Computed values

With BEEF-vdW on rescaled rev-vdW-DF2 geometries, we obtain for the Mg_Ru defect 4.4 Å below the Ru(10$\bar{1}$1) surface (remark: the same calculation in rev-vdW-DF2 missed its lab check on pure metals) an E$_{f}$(Mg_Ru) with respect to solid Mg and Ru of 0.54 eV.
With BEEF-vdW on rescaled rev-vdW-DF2 geometries, we obtain for Ga in place of one Ti atom 5.1 Å below the Si/Ti-terminated TiSi(210) surface (axes b < c < a) (remark: the same calculation in rev-vdW-DF2 missed its lab check on pure metals) a reaction energy of Ga-for-Ti substitution by GaH$_{3}$ gas, with 3/2 H$_{2}$(g) and solid Ti as by-products of 2.22 eV.
Calculations on Zn in place of one Ti atom 4.6 Å below the Si/Ti-terminated C54-TiSi2(131) surface (axes a < b < c) with BEEF-vdW on rescaled rev-vdW-DF2 geometries (remark: the same calculation in rev-vdW-DF2 missed its lab check on pure metals) yield an E$_{f}$(Zn_Ti) with respect to solid Zn and Ti of 3.15 eV.